r2SCAN run on holmium iron nickel antimonide Ho7FeNi8Sb8 (space group F-43m) (remark: 4f moments left out) finished: net magnetization = 0.00 μB/atom
r2SCAN run on SrMnSn intermetallic (space group P4/nmm) finished: net magnetization = 0.00 μB/atom
r2SCAN run on Sc4ON3 (space group Pm-3m) finished: net magnetization = 0.00 μB/atom
r2SCAN run on Zr4Ti4Re intermetallic (space group R3) finished: net magnetization = 0.00 μB/atom
r2SCAN+rVV10 run on tantalum nickel selenide Ta2NiSe6 (space group P-3m1) (remark: the magnetic order is undecided) finished: net magnetization = 0.15 μB/atom
r2SCAN run on DyHf4Hg5 intermetallic (space group Cmmm) (remark: 4f moments left out) finished: net magnetization = 0.00 μB/atom
r2SCAN+rVV10 run on cesium cadmium indium antimonide CsCdInSb2 (space group P3m1) finished: net magnetization = 0.00 μB/atom
r2SCAN+rVV10 run on Zn2Sn2Sb3P (space group C2) finished: net magnetization = 0.00 μB/atom
r2SCAN run on vanadyl phosphate (space group C2) finished: net magnetization = 0.00 μB/atom
r2SCAN run on YBiO3 (space group R3c) finished: net magnetization = 0.00 μB/atom
r2SCAN run on mercury aluminum oxide HgAl2O4 (space group Fd-3m) finished: net magnetization = 0.00 μB/atom
r2SCAN+rVV10 run on BaCdSiS4 (space group Ama2) finished: net magnetization = 0.00 μB/atom